DFT results

Calculations on the gas-phase protolysis IrCp(CO)2 + HCl → IrCl(CO)2 + CpH with ωB97X-D3(BJ) yield a reaction entropy at 298 K and 1 bar of 45.2 J/(mol K) and a zero-point contribution to the reaction enthalpy of 6.9 kJ/mol.

Calculations on the protonolysis reaction SiH₂Cl₂(g) + H₂O₂(g) → SiH₂ClOOH(g) + HCl(g) with ωB97X-D3(BJ) yield a reaction entropy at 298 K and 1 bar of -9.9 J/(mol K) and a zero-point contribution to the reaction enthalpy of -9.1 kJ/mol.

With ωB97X-D3(BJ), we obtain for the gas-phase ligand exchange TaI5 + SiH2Cl2 → TaClI4 + SiH2ClI a reaction entropy at 298 K and 1 bar of 16.8 J/(mol K) and a zero-point contribution to the reaction enthalpy of -0.4 kJ/mol.

With ωB97X-D3(BJ), we obtain for the gas-phase insertion SiH(N(CH3)2)3 + SiH2 → CH3N(CH3)Si(N(CH3)2)(SiH3)N(CH3)CH3 a reaction entropy at 298 K and 1 bar of -146.6 J/(mol K) and a zero-point contribution to the reaction enthalpy of 13.3 kJ/mol.

With ωB97X-D3(BJ), we obtain for gas-phase CH₄ oxidative addition at the rhodium center of [Rh(acac)(CO)] affording [RhH(acac)(CH₃)(CO)] (acac: acetylacetonate) (remark: a species has a lower, rearranged form) a reaction entropy at 298 K and 1 bar of -134.3 J/(mol K) and a zero-point contribution to the reaction enthalpy of 0.9 kJ/mol.

With ωB97X-D3(BJ), we obtain for the gas-phase reaction between RuO₄ and CH₃OH yielding the addition product RuO₂(OHCH₂O)(OH) a reaction entropy at 298 K and 1 bar of -139.1 J/(mol K) and a zero-point contribution to the reaction enthalpy of 10.8 kJ/mol.

Calculations on the gas-phase reaction Al(CH3CH(CH3)O)(CH3)2 + HOSiH2OSiH2OH → Al(OSiH2OSiH2OH)(CH3)2 + CH3CH(CH3)OH (second reactant: a molecular model of a pair of neighbouring silanols; surface modeled: silica) with ωB97X-D3(BJ) (remark: the new group bends back onto the metal, which a surface may not allow) yield a reaction entropy at 298 K and 1 bar of -40.0 J/(mol K) and a zero-point contribution to the reaction enthalpy of 5.3 kJ/mol.

Calculations on SiBr₄ + BH₃ → SiHBr₃ + BH₂Br (gas-phase ligand exchange) with ωB97X-D3(BJ) yield a reaction entropy at 298 K and 1 bar of 31.1 J/(mol K) and a zero-point contribution to the reaction enthalpy of 5.1 kJ/mol.

Calculations on the gas-phase reaction Zr(N(CH3)2)4 + Si(NH2)4 → Zr(NHSi(NH2)3)(N(CH3)2)3 + HN(CH3)2 (second reactant: a molecular model of an amino group; surface modeled: silicon nitride) with ωB97X-D3(BJ) (remark: the new group bends back onto the metal, which a surface may not allow) yield a reaction entropy at 298 K and 1 bar of 2.0 J/(mol K) and a zero-point contribution to the reaction enthalpy of 3.5 kJ/mol.

Calculations on the gas-phase reaction HfCpCl3 + Si(OH)2(OSiH3)2 → Hf(OSi(OH)(OSiH3)2)CpCl2 + HCl (second reactant: a molecular model of a geminal silanol; surface modeled: silica) with ωB97X-D3(BJ) yield a reaction entropy at 298 K and 1 bar of -56.0 J/(mol K) and a zero-point contribution to the reaction enthalpy of -9.4 kJ/mol.

With ωB97X-D3(BJ), we obtain for MoOF₄ + SiH₂Cl₂ → MoH(O)F₃ + SiHCl₂F (gas-phase ligand exchange) a reaction entropy at 298 K and 1 bar of 19.6 J/(mol K) and a zero-point contribution to the reaction enthalpy of 0.3 kJ/mol.

With ωB97X-D3(BJ), we obtain for the gas-phase reaction Mo(cyclo[CH2CHCHCHCHCHCH])(CO)2 + Si(OH)2(OSiH3)2 → MoH(cyclo[CH2CHCHCHCHCHCH])(OSi(OH)(OSiH3)2)(CO)2 (second reactant: a molecular model of a geminal silanol; surface modeled: silica) a reaction entropy at 298 K and 1 bar of -212.1 J/(mol K) and a zero-point contribution to the reaction enthalpy of 0.0 kJ/mol.